DFT results

| compound | system | functional | remark | result |
|---|---|---|---|---|
| amorphous-phase Al$_2$O$_3$, θ(F) = 7.2 nm⁻² | ligand transfer F* + SiCl(CH3)3 → Cl* + SiF(CH3)3, which hands Cl to a top Al atom (originally bonded to 2 O and 2 F), surface unit cell of 1.11 nm² | r²SCAN+rVV10 | not checked against measurements; one patch of a glass that a learned potential made; the surface is metastable, as it has a lower form | reactant adsorption energy before reaction (negative means binding) -0.84 eV; energy of the separated products relative to the separated reactants -0.16 eV; E(adsorbed products) − E(separated reactants) -0.60 eV; E$_{des}$(product) 0.44 eV |
| LiF(100) | ligand transfer F* + SiCl4 → Cl* + SiFCl3, which hands Cl to a top Li atom (originally bonded to 5 F), 1.18 nm² cell | HSE06-D3(BJ)//r²SCAN+rVV10 | not checked against measurements | reactant adsorption energy before reaction (negative means binding) -0.65 eV; energy of the separated products relative to the separated reactants -0.34 eV; E(adsorbed products) − E(separated reactants) -0.90 eV; E$_{des}$(product) 0.56 eV |
| β-ZrF4(-111) | ligand transfer F* + AlCl(CH3)2 → Cl* + AlF(CH3)2, which hands Cl to a top Zr atom (originally bonded to 6 F), 1.80 nm² cell | rev-vdW-DF2//r²SCAN+rVV10 | not checked against measurements | reactant adsorption energy before reaction (negative means binding) -1.05 eV; energy of the separated products relative to the separated reactants 0.05 eV; E(adsorbed products) − E(separated reactants) -1.11 eV; E$_{des}$(product) 1.16 eV |
| GaN (10$\bar{1}$0) facet with one Ga–NH$_2$ bond per top Ga and one N–H bond per top N | reaction N-H* + SiH3(NiPr2) → N-SiH3* + HNiPr2 (first ligand exchange), 0.99 nm² surface cell | rev-vdW-DF2//r²SCAN+rVV10 | not checked against measurements | E$_{ads}$ before reaction (negative = bound) -0.52 eV; E$_{rxn}$ (non-interacting reactants to non-interacting products) -0.12 eV; ΔE from infinitely separated reactants to infinitely separated products for the best of the sites tested -0.29 eV; energy change on going from infinitely separated reactants to surface-bound products, before any desorb -0.35 eV; ΔE$_{des}$ (gaseous product) 0.23 eV |